Simulation summary

Task: estimate the LDA result for InCu2BSe4 in I-4, no. 82.
Answer: harmonic mean of the directional hole effective masses 0.184 mₑ

Q: What does r²SCAN give for Ca2RbCsAs2 in P4mm, no. 99?
A: The harmonic mean of the directional hole effective masses is 0.984 mₑ.

Q: What does r2SCAN+rVV10 give for Pb3SnSeS3 in Cm (remark: doubtful: the gap is so narrow that the bands may be inverted)?
A: The harmonic mean of the directional hole effective masses is 0.103 mₑ.

Task: estimate the GAM result for AgRb5O2Te in P4/mmm, no. 123 (remark: doubtful).
Answer: harmonic mean of the directional hole effective masses 2.056 mₑ

Q: What does r²SCAN give for Ag3SeO4F in P-43m, no. 215?
A: The harmonic mean of the directional hole effective masses is 1.683 mₑ.

Q: What does r²SCAN give for HgAg2GeS3Te in Cm, no. 8 (remark: doubtful: the gap is so narrow that the bands may be inverted)?
A: The harmonic mean of the directional hole effective masses is 0.712 mₑ.

Q: What does LDA give for BaCaCdO3 in Cmcm?
A: The harmonic mean of the directional hole effective masses is 1.841 mₑ.

Task: estimate the r²SCAN result for KAlSe2 in I4/mcm (remark: doubtful).
Answer: harmonic mean of the directional hole effective masses 1.208 mₑ

Task: estimate the r²SCAN result for CaZnGeSe4 in I-4.
Answer: harmonic mean of the directional hole effective masses 0.869 mₑ

Q: What does r²SCAN give for Al3InSb3As in R3m, no. 160 (remark: doubtful: the gap is so narrow that the bands may be inverted)?
A: The harmonic mean of the directional hole effective masses is 0.156 mₑ.

Task: estimate the vdW-DF2 result for Si2SSe3 in Cm, no. 8.
Answer: harmonic mean of the directional hole effective masses 1.706 mₑ

Task: estimate the r²SCAN result for YLaLiC3O9F in P3m1, no. 156 (remark: doubtful).
Answer: harmonic mean of the directional hole effective masses 1.849 mₑ